Calculated properties

At the PET-OMAD-S (machine-learned potential) level, monoclinic Cl6 K2 S1 (C2/m, No. 12) shows a Voigt–Reuss–Hill shear modulus of 10.11 GPa, an E_Hill of 25.00 GPa, an isotropic Poisson ratio (VRH) of 0.236, a longitudinal sound speed in the polycrystalline material of 3.496 km/s, a transverse acoustic velocity vT in polycrystalline form of 2.055 km/s and a ΘD (elastic) of 232.3 K.

At the MACE-MPA-0+D3(BJ) (machine-learned potential) level, trigonal Ca2 I6 Pb1 (P-31m, No. 162) shows a V/N of 41.2 Å³ per atom.

At the SCAN level, Cu4Ge (P4/nbm) shows a DOS near EF (about ±0.4 eV) of 0.255 states/eV per atom.

According to r2SCAN, Pt substituting for Al in MgAl2O4 (I41/amd) (1 in 8) has a length of lattice vector a of 5.796 Å, a unit-cell parameter c of 8.131 Å, an average nearest-neighbor distance at the 6-coordinate dopant site of 2.118 Å and an atomic volume change ΔΩ/Ω0 of 3.606 %.

According to SevenNet-0 (machine-learned potential), a neutral Ga interstitial in Ga6SbAs5 (P31m) (36-atom cell, from the pure elements) has a formation energy of 1.45 eV.

At the r2SCAN level, Ta_Nb in cubic Al1 Co4 Nb1 (F-43m, No. 216) (1 of 4 replaced) shows a DOS near EF (about ±0.4 eV) of 0.958 states/eV per atom, a spin polarization near EF of -48.94 %, a total magnetization of the cell of 23.3 μB and a largest local spin magnetic moment μ_spin of 1.662 μB.

At the r2SCAN level, monoclinic As1 Ba4 Bi2 H4 Mg4 Sb1 (Pm, No. 6) (remark: doubtful) shows an electron band mass of 0.51 m_0.

According to WC, the (110) surface of V4Pt5Au (P4/mmm) (7.6 Å film) has a DOS near EF (about ±0.2 eV) of 1.239 states/eV per atom.